Simulation summary

[PBEsol] R8 Si (R-3), +1% uniaxial strain along [0001]: lowest optical phonon at the zone centre (negative if imaginary) = 119.2 cm⁻¹
[PET-OMat-S (machine-learned potential)] tantalum mononitride (P6_3/mmc, No. 194): lowest optical phonon at the zone centre (negative if imaginary) = 118.8 cm⁻¹